Computed values

1. CoNiAl3 in Imm2, +1% biaxial strain in the (100) plane: PET-OMat-S (machine-learned potential) energy relative to the unstrained cell 1.905 meV/atom, mean in-plane stress, positive in tension 2.213 GPa
2. monoclinic LaIn2BiSe4 in P2/m, #10, +2.4% (010) biaxial strain, out-of-plane dimension fixed: GGA-PBEsol energy relative to the unstrained cell 8.879 meV/atom, mean in-plane stress, positive in tension 1.969 GPa
3. trigonal In5AlN4Sb2 in P3m1, #156: r²SCAN density 6.486 g/cm³, mean distance to the nearest neighbour 2.301 Å, lattice constant a 3.372 Å, lattice constant c 23.41 Å, mean distance from the N site to its 4 nearest neighbours 2.095 Å
4. orthorhombic Tl3AgH4 in Imm2, #44: GGA-PBEsol lowest optical phonon at the zone centre (negative if imaginary) 21.51 cm⁻¹
5. La2Cu2Au3 in C2/m: GGA-PBEsol density of states within about 0.2 eV of the Fermi level 0.599 states/eV per atom
6. cubic Ta3VMn4Co8 in Pm-3m, #221, under biaxial strain of +1% in the (111) plane: r²SCAN calculated band gap 0.0 eV
7. orthorhombic RuPtNi4Si6 in Pmm2, #25: HSE density of states within about 0.4 eV of the Fermi level 0.159 states/eV per atom
8. trigonal Ge2Ga2Te5 in P-3m1, #164: MS2 calculated band gap 0.0 eV
9. orthorhombic AgPAsN in I2_12_12_1, #24: PET-OMat-S (machine-learned potential) volume 17 Å³/atom
10. rhombohedral Cu2Zn3Ga3 in R32, #155: HSE calculated band gap 0.0 eV
11. trigonal Ca3Sc3Ge2TaO14 in P321, #150: r²SCAN energy of formation -3.1 eV/atom
12. tetragonal TiIr2Al5 in I4/mmm, #139: HSE12 (remark: without LO-TO splitting) top optical phonon 378 cm-1
13. pyrochlore Y2Zr2O7, uniaxial [001] strain of +2.4%: HSEsol calculated band gap 4.3 eV
14. ScNi2Pt2Au in Imm2, +2.4% biaxial strain in the (001) plane: GGA-PBEsol density of states within about 0.2 eV of the Fermi level 0.861 states/eV per atom, mean in-plane stress, positive in tension 6.287 GPa
15. O1-NiO2 in P-3m1, #164, under +3.38% shear between [11-20] and [1-100]: LDA (remark: doubtful) hole mass (harmonic mean over directions) 2.627 m_e
16. monoclinic V3Co2 in C2/c, #15: GGA-PBEsol energy of formation -0.1 eV/atom
17. Sn5C4O in Immm, +1.5% biaxial strain in the (001) plane: MACE-MPA-0 (machine-learned potential) energy relative to the unstrained cell 5.718 meV/atom, mean in-plane stress, positive in tension 4.341 GPa
18. tetragonal CrMnPt4Al2 in P4/mmm, #123: GGA-PBEsol (remark: not the ground state) density 13.78 g/cm³, mean distance to the nearest neighbour 2.677 Å, lattice constant a 3.975 Å, lattice constant c 7.179 Å, mean distance from the Pt site to its 8 nearest neighbours 2.678 Å
19. monteponite (CdO), uniaxial [001] strain of -1.5%: HSE calculated smallest direct gap 2.170 eV, energy relative to the unstrained cell 1.413 meV/atom, uniaxial stress, positive in tension -2.216 GPa; vs measured: unstrained CdO (rock salt, Fm-3m): smallest direct gap = 2.3 eV
20. hcp Fe, ↑↑ spin arrangement: GGA-PBEsol density of states within about 0.4 eV of the Fermi level 1.274 states/eV per atom, largest spin moment on one atom 0.000 μB; vs measured: Fe (fcc, Fm-3m): ordered moment = 0.7 μB (for Fe, metastable fcc phase)
21. tetragonal Ba2ZrS2Te2 in I4/mmm, #139, uniaxial [001] strain of -3%: SevenNet-0 (machine-learned potential) volume 32 Å³/atom
22. trigonal WMo2NbSe8 in P3m1, #156: vdW-DF2 density of states within about 0.4 eV of the Fermi level 0.273 states/eV per atom
23. trigonal Fe7SnAl4 in P-3m1, #164: GGA-PBEsol lattice constant a 4.083 Å, lattice constant c 10.32 Å, density 6.880 g/cm³, mean distance to the nearest neighbour 2.427 Å
24. monoclinic CoPtAl2 in P2_1, #4, uniaxial [100] strain of +1.5%: optB86b-vdW net moment 0.1 μB/atom